crystal; symmetry; functional; hull distance [meV/atom]; ρ_calc [g cm⁻³]
K2VBr6; C2/m; r²SCAN+U+rVV10; 3; 3.81